At the DD-r²SCAN level, the Hᵢ-P_Si associate in zircon-type HfSiO₄ (charge-state-specific ground-state geometry) (remark: the pair may not be bound; not checked against measurements) shows a (0/2+) transition level above the valence band of 5.05 eV, a pressure coefficient of ε(+2/0) − E_V of -3 meV/GPa and a pressure coefficient of the energy separation from the (+2/0) level up to the CBM of 28 meV/GPa.

According to r²SCAN, nitrogen incorporated in place of oxygen in an amorphous InGaZnO₄ network quenched at 3 kelvin per picosecond (O site originally coordinated by Ga (1.85 Å) and three Zn (2.03, 2.07 and 2.09 Å)) (remark: a learned potential made the glass; not checked against measurements, and a related check on crystals missed; one site in one model) has a (1-/1+) transition level above the valence band of 0.87 eV.

According to dielectric-dependent range-separated hybrid r²SCAN, S-site C in free-standing 2H-MoS₂ single layer (remark: a charge is only barely stable; such values missed their lab check) has a (0/1+) donor level above the valence band of 0.07 eV, a (0/1+) donor level below the conduction band of 2.69 eV and a (+1/0) transition level referenced to vacuum of -6.59 eV.

At the r²SCAN+rVV10 with spin–orbit coupling level, Ge at the Se site of monolayer GeSe in its puckered, phosphorene-type phase (free-standing) (remark: depends on the cell's size; an unsure charge correction; such values missed their lab check) shows a (1+/2+) double donor level above the valence band of -0.71 eV, a (1+/2+) double donor level below the conduction band of 2.27 eV and a (+2/+1) transition level referenced to vacuum of -5.68 eV.

At the rev-vdW-DF2 level, the Mn_W-V_Se defect pair in a free-standing 2H-WSe₂ monolayer (remark: its spin or shape changed in this method; such values missed their lab check) shows a (2-/1-) double acceptor level above the valence band of 2.24 eV, a (2-/1-) double acceptor level below the conduction band of -0.64 eV and a (-1/-2) transition level referenced to vacuum of -3.07 eV.

At the HSE level, interstitial C inside the layer in free-standing monolayer 2H-WS2 (remark: the same atoms are lower as another defect; one charge is never the lowest in HSE06 (negative U); such values missed their lab check) shows a (1+/2+) double donor level above the valence band of 0.35 eV, a (1+/2+) double donor level below the conduction band of 2.01 eV, a (+2/+1) transition level referenced to vacuum of -5.76 eV, a (0/1+) donor level above the valence band of -0.03 eV, a (0/1+) donor level below the conduction band of 2.39 eV and a (+1/0) transition level referenced to vacuum of -6.14 eV.

According to r²SCAN with HSE06 band edges + a polaron self-interaction correction, the Kᵢ defect in corundum (Al₂O₃) (remark: a lower state may be missing; the host's gap may be too narrow) has a (0/1+) donor level above the valence band of 6.55 eV and a (0/1+) donor level below the conduction band of 1.56 eV.

According to DD-r²SCAN, interstitial O next to interstitial O in HfO2 (Pca21) (in its lowest form at each charge) (remark: not checked against measurements) has a (0/2+) transition level above the valence band of 1.33 eV, a pressure coefficient of ε(+2/0) − E_V of -14 meV/GPa and a pressure coefficient of the energy separation from the (+2/0) level up to the CBM of 25 meV/GPa.

At the r²SCAN level, the Oᵢ-F_C associate in 4H-SiC (charge-state-specific ground-state geometry) (remark: not checked against measurements) shows a (0/1+) donor level above the valence band of 2.30 eV, a pressure coefficient of ε(+1/0) − E_V of 5 meV/GPa and a pressure coefficient of the energy separation from the (+1/0) level up to the CBM of -3 meV/GPa.

According to r²SCAN, the Si_N defect in β-Si₃N₄ (P6₃/m) (charge-state-specific ground-state geometry) (remark: its two charges lie on unlike sites or axes; not checked against measurements) has a (1-/1+) transition level above the valence band of 2.57 eV, a pressure coefficient of ε(+1/-1) − E_V of -11 meV/GPa and a pressure coefficient of the energy separation from the (+1/-1) level up to the CBM of 25 meV/GPa.

At the r²SCAN with HSE06 band edges level, the Pd_Si defect in quartz (SiO₂) (P3₂21) (remark: less sure for a partly filled d or f shell; the host's gap may be too narrow) shows a (0/1+) donor level above the valence band of 1.37 eV, a (0/1+) donor level below the conduction band of 6.42 eV, a (1-/0) acceptor level above the valence band of 3.12 eV, a (1-/0) acceptor level below the conduction band of 4.68 eV, a (2-/1-) double acceptor level above the valence band of 5.40 eV and a (2-/1-) double acceptor level below the conduction band of 2.39 eV.

According to DD-RSH-CAM, the Tiᵢ defect in ZrO₂ (P4₂/nmc) (remark: a lower state may be missing; less sure for a partly filled d or f shell; this method missed its lab check) has a (1+/2+) double donor level above the valence band of 4.99 eV, a (1+/2+) double donor level below the conduction band of 1.68 eV, a (0/1+) donor level above the valence band of 5.25 eV and a (0/1+) donor level below the conduction band of 1.41 eV.

According to G₀W₀@r²SCAN + r²SCAN+rVV10 relaxation energies, the Hf_B defect in h-BN (P6₃/mmc) (remark: spin-orbit coupling matters here, and is left out; less sure for a partly filled d or f shell; the host's gap may be too narrow; not converged with the cell's size; not checked against measurements) has a (0/1+) donor level above the valence band of 4.31 eV.

At the HSE level, the N_F defect in rutile MgF₂ (P4₂/mnm) (remark: a charge may not be stable; the host's gap may be too narrow) shows a (2+/3+) triple donor level above the valence band of 2.14 eV, a (2+/3+) triple donor level below the conduction band of 7.32 eV, a (1+/2+) double donor level above the valence band of 2.36 eV, a (1+/2+) double donor level below the conduction band of 7.10 eV, a (0/1+) donor level above the valence band of 2.59 eV and a (0/1+) donor level below the conduction band of 6.87 eV.

At the rev-vdW-DF2 level, substitutional O₂ on the S site in freestanding single-layer 1T-HfS₂ (remark: depends on the cell's size; one charge is never the lowest in HSE06 (negative U); such values missed their lab check) shows a (1-/0) acceptor level above the valence band of 1.18 eV, a (1-/0) acceptor level below the conduction band of 0.04 eV and a (0/-1) transition level referenced to vacuum of -5.34 eV.

At the DD-r²SCAN level, the Fe_Si defect in Si-I (net magnetization 4 μB (q = 0), 5 μB (q = -1)) (remark: the spin is unsure) shows a (1-/0) acceptor level above the valence band of 0.44 eV and a (1-/0) acceptor level below the conduction band of 0.71 eV.